{"compound": "Ba3Sr4O7", "space_group": "Immm", "method": "r2SCAN meta-GGA", "m_e*[100] [m_e]": 0.50, "effective mass of electrons along the crystallographic b axis [m_e]": 0.53, "conduction-band effective mass along c [m_e]": 1.0}
{"compound": "Rb2S4SrU", "space_group": "P2/m, no. 10", "method": "r²SCAN+rVV10", "electron effective mass at 2° from the a axis [m_e]": 1.7, "effective mass of electrons along the crystallographic b axis [m_e]": 2.2}
{"compound": "SrTa2S6", "space_group": "C2/m", "method": "r²SCAN+rVV10", "effective mass of electrons along the crystallographic b axis [m_e]": 0.47, "electron effective mass at 5° from the normal to the bc plane [m_e]": 1.3, "electron effective mass in a direction tilted 5 degrees from the c axis [m_e]": 9.4}
{"compound": "GeNiS3", "space_group": "C2/m, no. 12", "method": "r²SCAN+rVV10", "effective mass of electrons along the crystallographic b axis [m_e]": 0.44, "electron mass 7° off the ab-plane normal [m_e]": 0.60, "electron effective mass at 7° from the a axis [m_e]": 2.8}
{"compound": "Br5MnPbRb", "space_group": "C2/c, no. 15", "method": "r²SCAN+U+rVV10", "electron mass 5° off the ab-plane normal [m_e]": 1.8, "effective mass of electrons along the crystallographic b axis [m_e]": 1.9, "electron effective mass at 5° from the a axis [m_e]": 2.1}
{"compound": "K3HBrCl", "space_group": "P21/m", "method": "r²SCAN+rVV10", "effective mass of electrons along the crystallographic b axis [m_e]": 0.59, "electron mass 4° off the ab-plane normal [m_e]": 0.93, "electron effective mass at 4° from the a axis [m_e]": 2.1}
{"compound": "C9H12N4O", "space_group": "P-1, no. 2", "method": "r²SCAN+rVV10", "electron effective mass at 4° from the a axis [m_e]": 1.0, "electron effective mass along a direction 18° from [01−1] [m_e]": 13, "electron effective mass along a direction 17° from [1−1−1] [m_e]": 22}
{"compound": "Mg30MnNiO32", "space_group": "P4/mmm, no. 123", "method": "r²SCAN+U", "m_e* in the ab plane [m_e]": 44, "conduction-band effective mass along c [m_e]": 25}
{"compound": "Br2Cl4OsTl2", "space_group": "C2/m, no. 12", "method": "r²SCAN+rVV10", "electron mass 9° off the ab-plane normal [m_e]": 2.8, "effective mass of electrons along the crystallographic b axis [m_e]": 5.0, "electron effective mass at 9° from the a axis [m_e]": 9.2}
{"compound": "K4MgN8U3", "space_group": "R-3m, no. 166", "method": "r2SCAN meta-GGA", "m_e* in the ab plane [m_e]": 2.7, "conduction-band effective mass along c [m_e]": 3.4}
{"compound": "Cl6HRe", "space_group": "P-1, no. 2", "method": "r²SCAN+rVV10", "conduction-band effective mass along c [m_e]": 0.82, "[1−10]-direction electron mass [m_e]": 11}
{"compound": "GaHfSbO6", "space_group": "P42nm", "method": "r2SCAN meta-GGA", "m_e* in the ab plane [m_e]": 0.39, "conduction-band effective mass along c [m_e]": 0.35}
{"compound": "CoGe2O6Zn", "space_group": "P-1, no. 2", "method": "r²SCAN+U", "electron effective mass at 3° from the normal to the bc plane [m_e]": 0.30, "electron effective mass along a direction 16° from [011] [m_e]": 0.34, "electron effective mass along a direction 16° from [01−1] [m_e]": 0.35}
{"compound": "NaAg2(HF2)F2", "space_group": "Fmm2", "method": "r2SCAN meta-GGA", "conduction-band effective mass along c [m_e]": 0.48, "m_e*[100] [m_e]": 0.54, "effective mass of electrons along the crystallographic b axis [m_e]": 0.67}
{"compound": "Ba2ZnF6", "space_group": "P21/c", "method": "r2SCAN meta-GGA", "electron effective mass along a direction 18° from [10−1] [m_e]": 0.52, "electron effective mass perpendicular to that direction [m_e]": 0.54}
{"compound": "AgMoO5Tl", "space_group": "C2/c, no. 15", "method": "r2SCAN meta-GGA", "electron effective mass in a direction tilted 6 degrees from the c axis [m_e]": 0.49, "electron effective mass at 6° from the normal to the bc plane [m_e]": 2.9, "effective mass of electrons along the crystallographic b axis [m_e]": 3.8}
{"compound": "BeTe2Zn", "space_group": "Pmc21, no. 26", "method": "r²SCAN+rVV10", "effective mass of electrons along the crystallographic b axis [m_e]": 0.17, "m_e*[100] [m_e]": 0.48, "conduction-band effective mass along c [m_e]": 0.87}
{"compound": "Rb2PdCl2F4", "space_group": "I4/mmm", "method": "r2SCAN meta-GGA", "m_e* in the ab plane [m_e]": 2.6, "conduction-band effective mass along c [m_e]": 0.32}
{"compound": "Al2B28Ca", "space_group": "P1, no. 1", "method": "r2SCAN meta-GGA", "electron effective mass along a direction 23° from [1−10] [m_e]": 0.53, "electron effective mass along a direction 18° from [11−1] [m_e]": 0.93, "electron effective mass along a direction 24° from [111] [m_e]": 3.8}
{"compound": "C12H14N4O3", "space_group": "P-1, no. 2", "method": "r²SCAN+rVV10", "electron effective mass along a direction 3° from [1−11] [m_e]": 3.9, "electron effective mass along a direction 11° from [1−1−1] [m_e]": 11, "[110]-direction electron mass [m_e]": 28}
{"compound": "O8P2PbPt", "space_group": "C2/m, no. 12", "method": "r2SCAN meta-GGA", "effective mass of electrons along the crystallographic b axis [m_e]": 0.72, "electron effective mass along a direction 3° from [10−1] [m_e]": 0.87, "[101]-direction electron mass [m_e]": 7.3}
{"compound": "Cl6Li2Zr", "space_group": "P-31c, no. 163", "method": "r²SCAN+rVV10", "m_e* in the ab plane [m_e]": 3.8, "conduction-band effective mass along c [m_e]": 26}
{"compound": "CsMg4Sb3", "space_group": "P4/mmm, no. 123", "method": "r²SCAN+rVV10", "m_e* in the ab plane [m_e]": 0.33, "conduction-band effective mass along c [m_e]": 0.47}
{"compound": "CeYO2I2", "space_group": "P4mm", "method": "r²SCAN+rVV10", "m_e* in the ab plane [m_e]": 1.8}